TiN(111), with a full layer of O in the places of the next N, and H on one O in three, etch step *Ti + *OH + HBr(g) → *Ti-Br + H2O(g) (HBr turning OH into H2O), 0.93 nm^2 surface supercell; r2SCAN+rVV10; bond length of the newly formed Ti–Br bond in the product state: 2.65 angstrom